{"formula": "Cs2PbF6", "sg": "P-3m1, #164", "case": "(11-20) facet, film thickness 12.8 Å", "xc": "DFT-HSE06", "ionization energy [eV]": 9.40}
{"formula": "Rb3RhH6", "sg": "Fm-3m, #225", "case": "(1 1 0) facet, film thickness 6.1 Å", "xc": "DFT-PBEsol", "ionization energy [eV]": 3.21}
{"formula": "RbLiZnO2", "sg": "C2/m", "case": "(100) surface, 14.3 Å film", "xc": "DFT-r2SCAN", "ionization energy [eV]": 2.89}
{"formula": "ZrTi3Se8", "case": "neutral Se-site vacancy (VSe) (next to 2 Ti and 1 Zr) in a sheet, supercell of 36 atoms", "xc": "HISS", "remark": "doubtful", "ionization energy [eV]": 6.21}